Computed values

cubic SnZnRh2 (Fm-3m) by r2SCAN -> Fermi-level density of states g(EF) in the presence of SOC 0.52 per eV per atom